PdNb₂S₄Se₂ (C2/m, monoclinic), +0.5% uniaxial strain along [010] | r²SCAN+D3(BJ) | V/N: 20 Å3/atom
Cd₅ZnSeS₃Te₂ (Cm, monoclinic), -3% biaxial strain in the (010) plane | Stillinger-Weber (force field) | V/N: 26 Å3/atom